KCaF3 (Pm-3m); r2SCAN, of the electrons alone, at long wavelengths; double refraction: 0.000; n: 1.411; vs experiment: KCaF3 (Pnma): refractive index 1.388 (at 589 nm)